Simulation summary

Task: estimate the r2SCAN result for a (311) slab of half-Heusler VRuSb in #216 (remark: may be polar).
Answer: γ_surf 1.69 J/m^2

Task: estimate the HSE06 result for Sc2V4O9 in P-3c1.
Answer: maximum local magnetic moment 1.50 μB, μ_0M_s 0.00 T and FM stabilisation energy against the most favourable competing order -7 meV per magnetic atom